DFT results

compound; symmetry; theory; result
B3N2As; I-4m2; GFN1-xTB (tight binding); calculated band gap 3.18 eV
ordered Ba0.875Sr0.125; Fm-3m, #225; PET-OMAD-S (machine-learned potential); volume 57.9 Å³/atom